First-principles data

When Zr3RuGa3Ge2 (P-62m) is calculated with DFT-r2SCAN, the absorptive part of the interband relative permittivity at 3 eV is 23 and the absorptive part of the interband relative permittivity at 5 eV is 12.